r2SCAN meta-GGA gives Ra2ZnTeO6 (space group P-3m1, No. 164) a modulus of rigidity of 52 GPa and an elastic modulus (E) of 135 GPa. r2SCAN meta-GGA predicts that CaTaN2 (space group R-3m, No. 166) has a ρ_calc of 8.61 g/cm^3, an E_compound − E_competing phases of 16 meV atom⁻¹, a crystal binding energy relative to isolated atoms of 6.34 eV atom⁻¹ and an electronic density of states at the Fermi level N(EF) of 0.31 per eV per atom. HSE06 hybrid DFT predicts that GdMg11FeSi11O36 (space group P1, No. 1) has a theoretical energy gap of 3.64 eV. r2SCAN, with faces that a learned potential relaxed and DFT didn't gives Cs8LaIr7O24 (space group R-3m, No. 166) an E_f (5 nm NP, from slabs relaxed by MLIP, not DFT) of -1.290 eV atom⁻¹. r2SCAN meta-GGA predicts that Li11Ti5O16 (space group P-1, No. 2) has an elastic modulus (E) of 179 GPa. r2SCAN meta-GGA predicts that LiMg6Ni (101) (space group I4/mmm, No. 139) (spin polarization neglected) has an E_vac − EF of 3.18 eV. r2SCAN+rVV10 gives Ga2AlN3 (space group Cmc21, No. 36) a magnetic moment of 0.00 Bohr magnetons per atom. r2SCAN meta-GGA gives Y2ThIr9 (space group R-3m, No. 166) a modulus of rigidity of 70 GPa and an elastic modulus (E) of 191 GPa.